| Crystal | Space group | Case | Theory | Remark | Result |
|---|---|---|---|---|---|
| rhombohedral Sn3HfSe8 | R-3m | - | DFT-PBE | - | formation energy per atom -0.54 eV atom⁻¹ |
| tetragonal NiCoC2 | P4/mmm | in the unit cell of CoNiB2 | DFT-PBE | - | density of states within about 0.2 eV of the Fermi energy 0.600 states/eV per atom; average Fermi velocity 4.600 10⁵ m/s; spin polarization near the Fermi level -11.80 %; maximum spin magnetic moment on a single atom 0.719 μ_B |
| sulvanite VCu3S4 | - | - | r2SCAN+D3(BJ)-ATM | - | static dielectric constant ε_0 7.3 |
| PtNbS4 | - | free-standing 2D crystal, isotropic in-plane strain of +1.2% | DFT-PBE | - | work function φ 5.41 eV |
| orthorhombic SiTeO4 | Cmmm | - | DFT-PBEsol | doubtful: the gap is so narrow that the bands may be inverted | electron effective mass 0.97 m₀ |
| rhombohedral ScIn3O6 | R-3 | ordered, space group R-3, 12% unlike pairs | SCAN | doubtful: it includes the strain energy of another functional's geometry | formation energy per atom -2.36 eV atom⁻¹ |
| Fe2PtNi5 | Pmmm | -3% biaxial strain in the (001) plane | DFT-PBE | - | unit-cell parameter a 3.513 Å; b lattice parameter 3.514 Å; cell length c 7.441 Å; ρ_calc 10.85 g/cm^3; mean NN distance 2.484 Å; shortest Ni nearest-neighbour distance 2.484 Å |
| cubic InAl3N4 | P-43m | in the unit cell of InGa3N4 | PET-OMat-S (machine-learned potential) | without LO-TO splitting | highest-frequency Γ mode without LO–TO splitting 622 1/cm |
| tetragonal AgLi3Cl3Br | I4mm | - | PBE+D3 | - | volume 19.3 A^3/atom |
| Rb3Au3Sb2 | R-3m | -0.75% uniaxial strain along [0001] | DFT-PBE | doubtful | electron effective mass 0.38 m₀ |
| tetragonal Pb4ZrGe5 | I-4 | - | DFT (LDA) | doubtful: it includes the strain energy of another functional's geometry | formation energy per atom 0.34 eV atom⁻¹ |
| orthorhombic Pb2ZrBaSe7 | Imma | under 4.5 GPa pressure | DFT-PBEsol | - | volume 27.5 A^3/atom |
| rhombohedral Cu2Co8TaTi | R3m | under uniaxial strain of -2% in the [0001] direction | DFT-PBEsol | - | avg. transverse strain ε_T 0.623 % |
| rhombohedral SnSi9 | R3m | - | GFN1-xTB (tight binding) | - | C44 33.59 GPa; Hill-averaged Poisson ratio 0.287; Vickers hardness (empirical model) 5.873 GPa; aggregate compressional wave velocity V_P 6.947 km/s; isotropic aggregate V_S 3.794 km/s; elastic Debye temperature θ_D 444.1 K |
| rhombohedral BiAs | R3m | in the unit cell of BiSb | DFT-PBE | - | lowest zone-centre optic mode frequency (negative when imaginary) 101.6 1/cm |
| monoclinic Ni2TaTiSi4 | P2/m | - | DFT-r2SCAN | - | calculated electronic band gap 0.00 eV |